Simulation summary

Mn3Ru3Pt2Ni2 in P4mm was studied in PET-OMat-S (machine-learned potential) (remark: not the ground state), where its C44 equals 101.5 GPa, its Voigt-Reuss-Hill Poisson ratio ν_VRH equals 0.308, its longitudinal wave speed cL in a polycrystal equals 5.022 km/s, its transverse sound velocity vt of the polycrystalline aggregate equals 2.647 km/s and its Debye temperature from elastic wave velocities equals 369.4 K.
ordered Cd0.2Mg0.2Zn0.6O in P1 (+1.2% uniaxial strain along [010]) was studied in DFT (PBEsol), where its E_strain equals 0.506 meV per atom and its uniaxial stress (tension positive) equals 1.167 GPa.
ZrFeSb in P6_3mc was studied in DFT (PBEsol), where its formation energy equals -0.49 eV/atom.
K2HgF6 in Fm-3m was studied in r2SCAN meta-GGA, where its power reflection coefficient at 589 nm equals 27.21 %, its real refractive index (589 nm) equals 1.742, its k (589 nm) equals 1.433, its real refractive index (193 nm) equals 1.436 and its k (193 nm) equals 0.017.
Within MN12-SX, C4H5N3O2 in P1 (at 6 GPa) (remark: doubtful) is found to have an effective mass of electrons of 2.05 m0.
Within DFT (PBEsol), MgAgHg2Te4 in Ama2 is found to have a volume of 32.9 Å³/atom.
ordered Hg0.4Cd0.6S0.6Te0.4 in R3m was studied in DFT (PBEsol), where its min. optical phonon freq. at Γ (imag. as negative) equals 16.38 1/cm.
Within PET-OMat-S (machine-learned potential), CuZrP2 in P4/nmm is found to have a B0 of 135 GPa.
Pb7SnS6Se2 in P2/m was studied in PBE0 (remark: doubtful: the k-points may have missed a band edge, or a crossing of bands), where its calculated band-gap energy equals 1.19 eV.
Within r2SCAN meta-GGA, Ga2BNAs2 in P3m1 (remark: doubtful: the result may have an error that comes from the set-up or the analysis) is found to have an average distance from the B site to its first coordination shell of 2.011 angstrom.
Within DFT (PBEsol), Ag2CO3 in P2_1/m (+1% uniaxial strain along [001]) (remark: doubtful: it relaxed to a cell whose proportions differ from the given one's by over 8%) is found to have a hole effective mass (harmonic mean over directions) of 1.064 m0, an E_strain of 0.094 meV per atom and a uniaxial stress (tension positive) of 0.340 GPa.
Ti2N2S in Cmc2_1 (+1% uniaxial strain along [001]) was studied in DFT (PBEsol), where its static dielectric constant ε0 equals 15.0.
CBr2S4 in Pna2_1 was studied in HSE06 hybrid DFT, where its calculated band-gap energy equals 2.72 eV.
Within rVV10, Ge2Cu3ZnO6 in P4mm (on the lattice of Ge2Sn3ZnO6) (remark: doubtful) is found to have a maximum local spin moment of 0.176 μB.
Mn8Sn in I4/mmm was studied in PET-OMat-S (machine-learned potential), where its min. optical phonon freq. at Γ (imag. as negative) equals 122.8 1/cm.
Ni3Nb2S8 in P-3m1 was studied in rVV10 (remark: not the ground state), where its electronic density of states near the Fermi level (within about 0.4 eV) equals 0.621 states/eV per atom, its spin polarization P close to the Fermi level equals 10.35 % and its maximum local spin moment equals 0.758 μB.
CuAl5Se8 in F-43m was studied in HSE06 hybrid DFT (remark: doubtful: it includes the strain energy of another functional's geometry), where its formation energy equals -0.92 eV/atom.
Within DFT-LDA, C2H8ClN5O in P-1 (-4.5% uniaxial strain along [001]) (remark: doubtful) is found to have an effective mass of electrons of 5.78 m0.
Within DFT (PBEsol), BaZrO3 in I4/mcm (+6.75% shear strain between [100] and [001]) is found to have an effective mass of electrons of 0.52 m0.
Al2MoC2 in P-6m2 was studied in DFT (PBEsol), where its formation energy equals 0.19 eV/atom.
Within r2SCAN meta-GGA, TiMo3 in R-3m (+1.5% biaxial strain in the (11-20) plane) is found to have a lattice parameter c of 2.833 angstrom, a crystallographic density Dx of 8.763 g/cc, a nearest-neighbor distance averaged over all atoms of 2.698 angstrom, a minimum first-shell distance around Mo of 2.698 angstrom, a distance from Mo to its farthest first-shell neighbor of 2.833 angstrom and a lattice strain Δd/d0 of the (11-20) planes of -1.469 %.
Within r2SCAN meta-GGA, Sr5Pd in P4/mmm is found to have a crystallographic density Dx of 3.398 g/cc, a nearest-neighbor distance averaged over all atoms of 3.629 angstrom, a unit cell dimension a of 3.960 angstrom, a lattice parameter c of 16.97 angstrom and an average of the 8 shortest interatomic distances from the Pd site of 3.298 angstrom.
Within HSE06 hybrid DFT, Cs2Mg2KTlTe4 in Cm (+1.5% shear strain between [100] and [010]) is found to have an effective mass of electrons of 0.42 m0.
Within DFT (PBEsol), ordered RuGe0.5Si0.5 in P2_1 (-1.2% biaxial strain in the (010) plane) is found to have a volume of 13.4 Å³/atom.
CoPt2PdSi4 in Pm was studied in DFT (PBEsol), where its formation energy equals -0.71 eV/atom.
Cu2CdSiSe4 in Ama2 (on the lattice of Cu2CdSiS4) was studied in r2SCAN meta-GGA, where its electronic density of states near the Fermi level (within about 0.4 eV) equals 0.203 states/eV per atom.
HfMo2O8 in P-3m1 was studied in r²SCAN+D3(BJ), where its calculated minimum vertical band gap equals 3.853 eV.
Within WC, ScTaO4 in Cmmm (+1% uniaxial strain along [010]) is found to have a calculated minimum vertical band gap of 2.607 eV.
YHf2Al4 in I4/mmm (+1.6% biaxial strain in the (001) plane, other dimensions held) was studied in HSE06 hybrid DFT, where its calculated band-gap energy equals 0.00 eV.
TaNbO in P4mm was studied in rVV10 (remark: without LO-TO splitting), where its top zone-centre optical mode equals 406 1/cm.
Si2CSn in Pmm2 (at 3 GPa) was studied in v2-sregTM (remark: doubtful: the average over energy may be far from the value at the Fermi level itself, and can even change the other way), where its electronic density of states near the Fermi level (within about 0.2 eV) equals 0.397 states/eV per atom.
TiMoReS6 in P3m1 (at 2 GPa) was studied in HSE06 hybrid DFT, where its calculated band-gap energy equals 0.00 eV.